* Ga7AlAs8 (gallium aluminum arsenide) (F-43m), Co_Al, atomically ordered alloy: DD-RSH-CAM (remark: a further charge may be stable; this method missed its lab check) highest stable charge 0.00 e, lowest stable charge -1 e
* Al8As7Sb (F-43m), Cl_Sb, atomically ordered alloy: HSE06 (remark: a further charge may be stable) highest stable charge 2 e, lowest stable charge 0.00 e
* Pb2ZrTiO6 (lead zirconium titanium oxide) (R3m), Co_Ti: HSE06 (remark: a further charge may be stable; this method missed its lab check) highest stable charge 3 e, lowest stable charge -2 e
* Al2MgO4 spinel (Fd-3m), Au_i: r²SCAN with HSE06 band edges (remark: a lower state may be missing; a charge may not be stable; the carriers may be the host's own) highest stable charge 5 e
* InAlP2 (indium aluminum phosphide) (P-4m2), Ge_P: DD-RSH-CAM (remark: this method missed its lab check) highest stable charge 1 e, lowest stable charge -1 e
* zinc-blende AlP (F-43m), interstitial Ag: HSE06 (remark: a lower state may be missing; this method missed its lab check) highest stable charge 1 e, lowest stable charge 0.00 e
* MgZn7Se8 (magnesium zinc selenide) (F-43m), Bi_Zn, ordered alloy, Wyckoff position 4b, coordinated by 4 Se at an average distance of 2.47 Å: r²SCAN with HSE06 band edges (remark: a further charge may be stable) highest stable charge 1 e, lowest stable charge 0.00 e
* cubic La2O3 (Ia-3), F_i: DD-RSH-CAM (remark: a lower state may be missing; the guest may have taken a host atom's site; this method missed its lab check) highest stable charge 1 e